First-principles data

| Formula | Symmetry | Functional | Lowest optical phonon at the zone centre (negative if imaginary) [cm⁻¹] |
|---|---|---|---|
| Cs2WI6 | Fm-3m, No. 225 | DFT-r2SCAN | 26.67 |